Within rev-vdW-DF2 on r2SCAN+rVV10 geometries, the reaction Hf-O + H2 → Hf-H + H-O of one molecule with one Hf-O bond in HfSiO4 with an amorphous structure (bond with the minimum transition-state energy among those sampled) (remark: barely checked against measurements; a learned potential made the glass; probably about 0.2 eV too low, to judge by coupled cluster on molecules; the search is unsure in glasses with a metal; the attacked bond doesn't fully break) is found to have an activation barrier (from the molecule's lowest state beside the bond) of 1.00 eV.

Within r2SCAN+rVV10, the reaction C2F3O2* + H* → CHF3 + CO2* at a full inhibitor layer of CF3COOH (bound by CF3COOH + NH2* → C2O2F3* + NH3; 3.4 per nm²) on amorphous Si3N4 with 4.3 NH2 and 4.3 NH per nm² (1.16 nm² cell) (remark: this method missed its lab check on layers' densities and losses; its edge-sharing tetrahedra may be unusually reactive; one patch of a glass that a learned potential made; the slab has a lower form) is found to have an activation barrier of 2.97 eV, a reaction energy (to the adsorbed products) of -0.32 eV, a reaction energy (to the separated products) of 0.17 eV and a desorption energy of the gaseous product of 0.49 eV.

Within rev-vdW-DF2//r2SCAN+rVV10, the reaction PH3(g) → PH2* + H* (dissociative adsorption) at the two atoms of one dimer (bare Ge and bare Ge) on clean Si(001)-2×1, with its top three layers of Ge (2.36 nm² cell) (remark: r2SCAN+rVV10 missed its lab check on barriers) is found to have an activation barrier (from the adsorbed state) of 0.97 eV, a transition-state energy (relative to the separated reactants) of 0.13 eV and a reverse barrier of 1.30 eV.

The reaction O-H* + HfCl4 → O-HfCl3* + HCl (first ligand exchange) on hydroxylated bixbyite Y2O3(111) with 3.1×10¹⁴ cm⁻² bridging OH groups (periodic surface cell, 1.94 nm²) was studied in HSE06-D3(BJ)//r2SCAN+rVV10 (remark: r2SCAN+rVV10 missed its lab check on barriers; a barrierless path may exist; a lower path may exist; the saddle may be that of another motion), where its activation barrier (from the adsorbed state) equals 1.69 eV and its transition-state energy (relative to the separated reactants) equals -2.24 eV.

The etch step *NbOCl + *Cl → NbOCl2(g) (the Nb is an adatom, and takes Cl from the terrace) on Cl-covered Nb(110) (4.9 Cl atoms per nm² on the terrace) (1.23 nm^2 surface supercell) was studied in rev-vdW-DF2//r2SCAN+rVV10 (remark: not checked against measurements; the saddle may be that of another motion), where its activation barrier equals 0.63 eV and its reverse barrier (from the adsorbed products) equals 0.21 eV.

The reaction N-H* + MoO2Cl2 → N-MoO2Cl* + HCl (first ligand exchange) on mixed NH2- and H-terminated Si(100)-(2×1), one of each on every dimer, NH2 all on one side of the dimer row (periodic surface cell, 1.18 nm²) was studied in RPBE//r2SCAN+rVV10 (remark: r2SCAN+rVV10 missed its lab check on barriers), where its activation barrier (from the adsorbed state) equals 0.59 eV, its transition-state energy (relative to the separated reactants) equals 0.65 eV, its reverse barrier (from an intermediate) equals 0.28 eV and its overall barrier (largest rise from any state to a later one, desorption included) equals 0.65 eV.

Within r2SCAN+rVV10, the etch step CH3F(g) → CH3 (on 3 Mo) + F (on 3 Mo) (CH3F breaking its C-F bond) on clean Mo(110) surface (1.12 nm^2 surface supercell) (remark: not checked against measurements; its electronic state is in doubt) is found to have an activation barrier (from the adsorbed state) of 0.86 eV and an overall barrier (largest rise from any state to a later one) of 0.86 eV.

The reaction Si(nPr)(OMe)3 → Si(nPr)(OMe)2* + OMe* (Si(nPr)(OMe)3 = trimethoxy(propyl)silane) on hydroxylated monoclinic ZrO2 (-111) surface with a bridging OH density of 4.5 nm⁻² (simulation cell cross-section 1.33 nm²) was studied in HSE06-D3(BJ)//r2SCAN+rVV10 (remark: r2SCAN+rVV10 missed its lab check on barriers; includes a rearrangement of the surface), where its activation barrier (from the adsorbed state) equals 0.76 eV.